| Formula | Symmetry | System | Theory | Remark | Result |
|---|---|---|---|---|---|
| amorphous In-Zn mixed oxide with a molar In-to-Zn ratio of 1:2 | - | O atom (bonded to 3 In and 1 Zn at 2.02 to 2.30 Å), defect-free, melt-quenched sample 3 | LAK on r²SCAN geometries | such values missed their lab check; a learned potential made the glass | ¹⁷O NMR quadrupolar coupling parameter C_Q 2.84 MHz |
| Mo | Im-3m | randomly placed S atoms on Mo sites, 3.0 per 100 lattice sites, atoms at rest, averaged over directions | r²SCAN + Kubo-Greenwood on PBEsol geometries | - | ρ_res 28.6 μΩ cm; ρ_res/c (c = defect concentration) 9.5 μΩ cm per % of sites |
| gaseous La(NHMe)3 | - | name: tris(methylamido)lanthanum | binary-encounter-Bethe (BEB) theory on G0W0 levels//ωB97X-D3(BJ) | not checked against measurements | total electron impact ionisation cross-section at 50 eV 23.9 Å²; total electron impact ionisation cross-section at 70 eV 24.9 Å²; total electron impact ionisation cross-section at 100 eV 24.0 Å²; total electron impact ionisation cross-section at 200 eV 18.8 Å²; total electron impact ionisation cross-section at 500 eV 10.9 Å²; total electron impact ionisation cross-section at 1000 eV 6.56 Å² |
| zinc-blende Si0.5Ge0.5 | F-43m, No. 216 | Co_i defect, an ordered alloy, charge 0, spin 3/2, about Td symmetry, nucleus: Co with 4 Si at 2.44 to 2.45 Å and 6 Ge at 2.80 to 2.81 Å, part of the defect and with the most spin | DD-PBE0 on HSE06 geometries | not checked against measurements | C_Q(⁵⁹Co) 0.00 MHz |